HSE predicts that trigonal ClMg₂P [P3m1, No. 156] has a computed bandgap energy of 2.58 eV.
PET-OMat-S (machine-learned potential) gives a 2D sheet of S₄Se₂Sn₃ (uniaxial ΔL/L0 = +0.75% along the in-plane direction orthogonal to a shortest lattice vector) a ΔE vs. the undeformed cell of 0.407 meV per atom and a uniaxial stress (tension positive) of 0.428 N/m.
PET-OMat-S (machine-learned potential) gives CSi7 [P-43m] an empirical Vickers hardness estimate of 9.793 GPa, a polycrystalline longitudinal sound velocity of 8.740 km/s, a shear sound speed (polycrystalline) of 5.123 km/s and a Debye temperature derived from elastic moduli of 651.0 K.
r²SCAN gives monoclinic GeN₄Sn₂ [P2₁/m, No. 11] ([001] axis strained uniaxially by -1.5%) a longest center-to-vertex distance in the N coordination polyhedron of 2.054 Å and an average strain perpendicular to the loading direction of 0.494 %.
HSE03 gives stannite-type CFTSe (biaxially strained by +1% in the (001) plane) a maximum atom-resolved spin moment of 3.347 μ_B.
SevenNet-l3i5 (machine-learned potential) gives Pb7GeO8 [Cm] (remark: doubtful: it includes the strain energy of another functional's geometry) a heat of formation of -1.06 eV atom⁻¹.
HSE06@PBE predicts that AlPO4 [P63mc] has a computed bandgap energy of 7.10 eV. Experiment gives AlPO4 (phase not stated) an optical gap of 8.1 eV.
LDA gives Cu2InAlO4 [P-3m1] (+3.6% uniaxial strain along [1-100]) a ΔE vs. the undeformed cell of 6.886 meV per atom and a σ_uniaxial (tensile > 0) of 5.242 GPa.
rev-vdW-DF2 gives trigonal CrS₂Se₄Ti₂ [P3m1, No. 156] an average volume per atom of 20.0 Å³/atom.
LDA gives rocksalt lead(II) selenide ([110] axis strained uniaxially by +1%) a computed bandgap energy of 0.20 eV. In the lab, unstrained PbSe (cubic, Fm-3m) shows a band gap of 0.28 eV (298 K).
GGA-PBE gives Zr2Co12As7 [P-6] a net magnetization of 0.32 μB per atom.
PW91 predicts that cubic SiSn [Fm-3m, No. 225] has a polycrystalline longitudinal sound velocity of 4.223 km/s, a shear sound speed (polycrystalline) of 2.099 km/s and a Debye temperature derived from elastic moduli of 246.1 K.
GGA-PBEsol predicts that hexagonal ZrN (zirconium mononitride) [P6₃/mmc, No. 194] ([11-20] axis strained uniaxially by +1.5%) (remark: doubtful) has an average band velocity magnitude at EF of 4.733 10⁵ m/s.
LDA predicts that thortveitite-type zinc pyrovanadate (P = 12 GPa) has an electron effective mass of 1.27 mₑ.
GGA-PBEsol predicts that trigonal Co-Pd compound CoPd [P3m1, No. 156] ([1-100] axis strained uniaxially by +0.75%) has a lattice parameter a of 2.658 Å, a c lattice constant of 16.76 Å, a density of 10.76 g/cm^3, a ⟨dNN⟩ of 2.537 Å, a d_min(Pd–first shell) of 2.574 Å and a longest center-to-vertex distance in the Pd coordination polyhedron of 2.816 Å.
GLLB-SC predicts that a 2D sheet of SnZnTe₂ (tin zinc telluride) has a direction-averaged hole mass mh (harmonic mean) of 0.203 mₑ.